Calculated properties

Al2InN4Y in P-42m
functional: PBE
heat of formation: -0.9 eV atom⁻¹

Mg2Pt3Zn in R-3m
functional: PBE
heat of formation: -0.7 eV atom⁻¹

Ag2Cu7SbSn2 in P3m1
functional: PBE
heat of formation: 0.1 eV atom⁻¹

K3HI2 in P4/mmm
functional: r²SCAN+D3(BJ)
remark: doubtful: it includes the strain energy of another functional's geometry
heat of formation: -1.3 eV atom⁻¹

CoPtRu2Si8 in P2/m
functional: LDA
heat of formation: -0.4 eV atom⁻¹

ordered Ta0.5Nb0.5As in Imm2
functional: PET-OMat-S (machine-learned potential)
heat of formation: -0.6 eV atom⁻¹

NbO4Ti in Cmmm
functional: PBEsol
remark: doubtful: it includes the strain energy of another functional's geometry
heat of formation: -2.8 eV atom⁻¹

Be3Cd3S4Se2 in P3m1
functional: PBE
heat of formation: -0.7 eV atom⁻¹

In2TeSe in P63mc
functional: vdW-DF-C09
heat of formation: -0.4 eV atom⁻¹

Zr4CdGeC2 in P-6m2
functional: PET-MAD-S 1.6 (machine-learned potential)
heat of formation: -0.8 eV atom⁻¹

AlGa2N4Sb in P-42m
functional: PET-OMat-S (machine-learned potential)
heat of formation: -0.2 eV atom⁻¹

AlGaNSb in P-6m2
functional: PBEsol
remark: doubtful: it includes the strain energy of another functional's geometry
heat of formation: 0.8 eV atom⁻¹

AsIK4 in I4/mmm
functional: LDA
heat of formation: -0.8 eV atom⁻¹

FeMnNiPt in Pmmm
functional: PET-OMat-S (machine-learned potential)
remark: not the ground state
heat of formation: -0.2 eV atom⁻¹

Ga3O4Cl in P4/mmm
functional: PBE
heat of formation: -1.2 eV atom⁻¹

GeMoSi7W3 in Imm2
functional: PBE+rVV10L
remark: doubtful: it includes the strain energy of another functional's geometry
heat of formation: -0.3 eV atom⁻¹

K2AgVS4 in Fddd
functional: PET-OMat-S+D3(BJ) (machine-learned potential)
heat of formation: -1.0 eV atom⁻¹

BIn2N6Y3 in P4mm
functional: revPBE
remark: doubtful: it includes the strain energy of another functional's geometry
heat of formation: -0.3 eV atom⁻¹

TaWS2Se2 in P-6m2
functional: rev-vdW-DF2
heat of formation: -0.9 eV atom⁻¹

GePdSi in P4/nmm
functional: PET-OMAD-S (machine-learned potential)
heat of formation: 0.0 eV atom⁻¹

ordered Mg0.25Hg0.75Se in Pm
functional: MACE-MPA-0 (machine-learned potential)
heat of formation: -0.5 eV atom⁻¹

Ni2PdPtSi4 in Pm
functional: rSCAN
remark: doubtful: it includes the strain energy of another functional's geometry
heat of formation: -0.5 eV atom⁻¹

Nb2O10TaV in Pm
functional: PBE
heat of formation: -2.6 eV atom⁻¹

Co3Ir in P4/mmm
functional: PET-OMat-S (machine-learned potential)
heat of formation: 0.1 eV atom⁻¹